When triclinic Ga8Te7Se5 (space group P1) (wavelength: 2090) is calculated with crystal optics for second-harmonic generation (r2SCAN+rVV10's bands, shifted to HSE06's gap), the SHG walk-off angle (best PM direction, 2090 nm fundamental) is 1.0 deg, the birefringence at a wavelength of 2090 nm is 0.110 and the minimum phase-matchable second-harmonic wavelength λSH is 842 nm.